Calculated properties

According to B3LYP-D4/C-PCM, the fourth intermediate in the aqueous cleavage of the Si-N bond of Si(NH2)3-NHSi(OH)3 (a cluster model of silicon nitride) by acid hydrolysis with H3O⁺ (3 further explicit waters, etchant at 1 mol/L, associative path; at this point: adduct) has a Si-N bond distance (bond to the leaving group) of 1.857 Å, a Si–O bond distance (new bond) of 1.646 Å and an angle subtended at the central atom by the added group and the leaving group of 111 °.
At the B3LYP-D4/C-PCM level, the first TS on the Si–N cleavage pathway for attack of HF together with H3O⁺ on the SiBN model cluster Si(OH)3-NHBH2 in water (3 further explicit waters, etchant at 1 mol/L, its parts already together, associative path; at this point: Si-F forms and 3 H transfers) shows a Si-N bond distance (bond to the leaving group) of 1.738 Å, an imaginary frequency (absolute value) of 188 cm-1, a Si-F distance (forming bond) of 2.225 Å and a ∠(incoming group···central atom–leaving group) of 81 °.
According to B3LYP-D4/C-PCM, the second intermediate in the aqueous cleavage of the Si-N bond of Si(OH)3-NHCH3 (a cluster model of SiCN) by water (helped by H3PO4) (3 further explicit waters, etchant at 1 mol/L, associative path; at this point: adduct) has a Si-N bond distance (bond to the leaving group) of 1.975 Å.
At the B3LYP-D4/C-PCM level, the first transition state for cleavage of the Si-N bond in the silicon nitride cluster model Si(NH2)F2-N(SiH3)2 by aqueous HF2⁻ (3 further explicit waters, etchant at 1 mol/L, associative path; at this point: Si-F forms) shows a Si-N bond distance (bond to the leaving group) of 1.705 Å, an imaginary frequency (absolute value) of 64 cm-1, a Si-F distance (forming bond) of 2.511 Å and a ∠(incoming group···central atom–leaving group) of 80 °.
At the B3LYP-D4/C-PCM level, the second intermediate in the aqueous cleavage of the Si-N bond of Si(NH2)2(OH)-NH2 (a cluster model of silicon nitride) by OH⁻ (3 further explicit waters, etchant at 1 mol/L, associative path; at this point: adduct) shows a Si-N bond distance (bond to the leaving group) of 2.125 Å.
At the ωB97X-D3(BJ) level, the transition state of the gas-phase reaction Si(CH3)3(N(CH3)2) + Si(OH)2(OSiH3)2 → Si(CH3)3(OSi(OH)(OSiH3)2) + HN(CH3)2 (singlet path; second reactant: a molecular model of a geminal silanol; surface modeled: silica) shows a breaking Si–N bond length of 1.90 Å, a Mayer bond index of the breaking Si···N bond of 0.75, a breaking H–O bond length of 1.69 Å, a Mayer bond index of the breaking H···O bond of 0.11, a Si-O distance (forming bond) of 2.34 Å and a Mayer bond order of the forming Si-O bond of 0.28.
According to B3LYP-D4/C-PCM, aqueous SiH-NH at a corner of the cage Si4(NH)6, whose other corners bear H (reactant state, dash marks the bond to be attacked) has a Si-N bond distance (bond to the leaving group) of 1.748 Å.
At the B3LYP-D4/C-PCM level, the first transition state for cleavage of the Si-N bond in the silicon nitride cluster model Si(OH)3-NHSi(OH)3 by aqueous OH⁻ (3 further explicit waters, etchant at 1 mol/L, associative path; at this point: Si-O forms and H transfer) shows a Si-N bond distance (bond to the leaving group) of 1.715 Å, an imaginary frequency (absolute value) of 146 cm-1, a Si-O distance (forming bond) of 2.236 Å and a ∠(incoming group···central atom–leaving group) of 85 °.